DFT results

MACE-MPA-0 (machine-learned potential) gives In6PAs2Sb3 (Cm) (+1% biaxial strain in the (100) plane) an E_strain of 1.201 meV atom⁻¹ and a mean in-plane stress σ_∥ (positive = tensile) of 0.727 GPa.

SCAN gives Mg3HgO4 (Cmmm) (-1.5% biaxial strain in the (100) plane) an E_strain of 4.631 meV atom⁻¹ and a mean in-plane stress σ_∥ (positive = tensile) of -4.329 GPa.

PET-OMat-S (machine-learned potential) predicts that a 2D sheet of WMoSe4 (+1.6% uniaxial strain along a shortest lattice vector) has an E_strain of 2.331 meV atom⁻¹ and a uniaxial stress (tension positive) of 1.436 N/m.

rigid-ion Morse (force field) gives ZrTiO4 (Cmmm) (-0.8% biaxial strain in the (100) plane) an E_strain of 2.279 meV atom⁻¹ and a mean in-plane stress σ_∥ (positive = tensile) of -3.969 GPa.

MACE-MPA-0 (machine-learned potential) gives Ni2MnGa (Fm-3m) (+3% biaxial strain in the (111) plane) an E_strain of 22.94 meV atom⁻¹ and a mean in-plane stress σ_∥ (positive = tensile) of 9.358 GPa.

MACE-MPA-0 (machine-learned potential) gives V2CO (R-3m) (+2% biaxial strain in the (0001) plane, other dimensions held) an E_strain of 10.30 meV atom⁻¹ and a mean in-plane stress σ_∥ (positive = tensile) of 7.346 GPa.

rigid-ion Morse (force field) gives ScAlO3 (Cm) (-2% biaxial strain in the (100) plane) an E_strain of 5.354 meV atom⁻¹ and a mean in-plane stress σ_∥ (positive = tensile) of -3.890 GPa.

PBEsol predicts that Bi2O2Se (I4/mmm) (+2.4% biaxial strain in the (110) plane) has an E_strain of 9.935 meV atom⁻¹ and a mean in-plane stress σ_∥ (positive = tensile) of 3.658 GPa.